DFT results

PBEsol run on MnFe2Pt3Ni6 (Pmm2) finished: cell volume per atom = 12.0 A^3/atom
PET-OMAD-S (machine-learned potential) run on HfZr (P-3m1) finished: formation energy per atom = 0.00 eV per atom
HSE06@PBE run on 3R-MoS2 (R3m), at 4 GPa finished: calculated min. direct gap = 2.443 eV
PBE+D3 run on cubic PbLi₃ (Fm3̄m, No. 225), in the unit cell of Li₃Ga finished: DOS within ~0.2 eV of EF = 0.252 states/eV per atom, average Fermi velocity = 10.07 10⁵ m/s, GH = 27.71 GPa, Young's modulus (Voigt–Reuss–Hill average) = 70.47 GPa, elastic stiffness constant C11 = 68.16 GPa, elastic stiffness constant C12 = 43.04 GPa
PBEsol run on trigonal Bi₂AlIn (P3m1, No. 156) finished: formation energy per atom = 0.11 eV per atom
PBEsol run on Co2NiAgAl4 (Pmmm), -1.5% uniaxial strain along [100] finished: DOS within ~0.2 eV of EF = 0.444 states/eV per atom, spin polarisation near the Fermi level = 8.32 %, max. atomic spin moment ms = 0.436 μ_B, strain-induced change in total energy = 1.142 meV/atom, applied uniaxial stress (σ > 0 for tension) = -1.709 GPa
PBEsol run on tetragonal Lu₂AsPO₈ (I4̄m2, No. 119), ε_biax = -1.6% in the (100) plane (remark: doubtful) finished: strain-induced change in total energy = 8.206 meV/atom
PET-MAD-S 1.6+D3(BJ) (machine-learned potential) run on KLiAu2S2 (Amm2) finished: formation energy per atom = -0.77 eV per atom
PBEsol run on tetragonal ZrHfO₄ (P4̄m2, No. 115), +2% [110] uniaxial strain finished: unit cell dimension a = 3.597 Å, c-axis length = 5.141 Å, ρ = 8.335 g cm⁻³, mean NN distance = 2.073 Å, min. Zr–1NN distance = 2.079 Å, longest Zr–neighbour distance in the first coordination sphere = 2.079 Å
LAK run on tetragonal Ni₂CrMo (P4/mmm, No. 123) (remark: doubtful) finished: DOS within ~0.2 eV of EF = 0.996 states/eV per atom, average Fermi velocity = 3.068 10⁵ m/s
r2SCAN run on orthorhombic Ta₂RbO₅ (Cmmm, No. 65) finished: cell volume per atom = 12.7 A^3/atom
PBE run on Cd2SnSe2Te (P3m1), at 1.5 GPa finished: unit cell dimension a = 4.180 Å, c-axis length = 10.17 Å, ρ = 6.786 g cm⁻³, mean NN distance = 2.907 Å